DFT results

* Sc$_3$In$_2$Te$_6$ (110) surface (space group C2/m), thickness t = 17.8 Å: HSE06 hybrid DFT workfunction 4.80 eV
* TiSn$_2$TaS$_8$, neutral S vacancy defect (VS) (next to 2 Sn and 1 Ti) in a sheet, simulation box of 36 atoms: DFT (PBEsol) workfunction 5.70 eV